DFT results

MgHgZnO3 [P3m1] was studied in DFT-PBE (remark: doubtful: it includes the strain energy of another functional's geometry), where its formation enthalpy equals -1.36 eV atom⁻¹. Within LAK, mawbyite (H2PbFe2As2O10) (remark: doubtful: it includes the strain energy of another functional's geometry) is found to have a formation enthalpy of -1.55 eV atom⁻¹. Within PBE+U, Cs3MgFe2F9 [P63/mmc] is found to have a formation enthalpy of -3.00 eV atom⁻¹. InAlO2 [P4/mmm] was studied in DFT (LDA) (remark: doubtful: it includes the strain energy of another functional's geometry), where its formation enthalpy equals -1.74 eV atom⁻¹. Ca2CdH6 [I4/mmm] was studied in DFT-r2SCAN, where its formation enthalpy equals -0.31 eV atom⁻¹. Within SevenNet-0 (machine-learned potential), Bi2O3 [R-3c] is found to have a formation enthalpy of -1.24 eV atom⁻¹. Measurements on Bi2O3 (P21/c) find a formation enthalpy of -577 kJ/mol (298 K). HfSTe [R3m] was studied in DFT (LDA) (remark: doubtful: it includes the strain energy of another functional's geometry), where its formation enthalpy equals -1.09 eV atom⁻¹. Within PET-MAD-S 1.6 (machine-learned potential), Sc4SeTe5 [Cm] (remark: doubtful: it includes the strain energy of another functional's geometry) is found to have a formation enthalpy of -1.32 eV atom⁻¹. InGaTe2 [P63mc] was studied in PET-OMAD-S+D3(BJ) (machine-learned potential), where its formation enthalpy equals -0.21 eV atom⁻¹. Within PBE+D3(BJ), Mo4SSe7 [P3m1] is found to have a formation enthalpy of -0.72 eV atom⁻¹. Au2Bi [P63/mmc] was studied in DFT-PBE, where its formation enthalpy equals 0.10 eV atom⁻¹. MgCd3MnO6 [R-3c] was studied in PBE+U, where its formation enthalpy equals -1.74 eV atom⁻¹.